Simulation summary

A pair made of a silicon-on-carbon antisite defect and scandium substituting for silicon in 4H-SiC [P6₃mc] (4H polytype, charge 0, spin 1/2, on the quasi-cubic site of C and the quasi-cubic site of Si, about C3v symmetry, nucleus: C with 4 Si at 1.96 to 1.99 Å and 1 Sc at 2.28 Å, 4.81 Å from the atom with the most spin) was studied in r2SCAN on HSE06 geometries (remark: in a test radical the isotropic part was over 25% off the all-electron value), where its isotropic ¹³C hyperfine coupling a equals 1.12 MHz and its axial ¹³C hyperfine coupling b (A∥ = a + 2b) equals 1.60 MHz.
A pair made of a magnesium substitutional and an aluminum substitutional in C [Fd3̄m] (charge 0, spin 1/2, about Cs symmetry, nucleus: C with 4 C at 1.53 to 1.55 Å, 2.43 Å from the atom with the most spin, mean of 4 alike) was studied in PBEsol on HSE06 geometries, where its isotropic ¹³C hyperfine coupling a equals 8.34 MHz, its axial ¹³C hyperfine coupling b (A∥ = a + 2b) equals 2.73 MHz and its net spin on the atom (in its Voronoi cell) equals 0.019 electrons.